First-principles data

Within binary-encounter-Bethe (BEB) theory on G0W0 levels//ωB97X-D3(BJ), gaseous SiHFBrI (name: bromofluoroiodosilane) (remark: not checked against measurements) is found to have a total electron-impact ionization cross section at 100 eV of 12.5 Å², a total electron-impact ionization cross section at 200 eV of 9.57 Å², a total electron-impact ionization cross section at 500 eV of 5.48 Å² and a total electron-impact ionization cross section at 1000 eV of 3.29 Å².
gaseous GeF(NH2)3 (name: triaminofluorogermane) was studied in binary-encounter-Bethe (BEB) theory on G0W0 levels//ωB97X-D3(BJ) (remark: not checked against measurements), where its total electron-impact ionization cross section at 100 eV equals 12.1 Å², its total electron-impact ionization cross section at 200 eV equals 9.99 Å², its total electron-impact ionization cross section at 500 eV equals 6.04 Å² and its total electron-impact ionization cross section at 1000 eV equals 3.71 Å².